Computed values

| compound | case | functional | remark | 33 component of the piezoelectric stress tensor e [C m⁻²] | 31 component of the piezoelectric stress tensor e [C m⁻²] | 32 component of the piezoelectric stress tensor e [C m⁻²] | 15 component of the piezoelectric stress tensor e [C m⁻²] | 24 component of the piezoelectric stress tensor e [C m⁻²] |
|---|---|---|---|---|---|---|---|---|
| HfO2 in the polar orthorhombic phase (space group Pca2_1, No. 29) with uncompensated V_O on 3.12% of O sites | epitaxial (111) film, +2% in-plane biaxial strain, Hf32O62 supercell, single domain, 1 = long axis, 3 = direction of P with fluorite as reference | r2SCAN | not checked against measurements | -1.58 | -2.61 | -1.66 | -0.45 | 0.62 |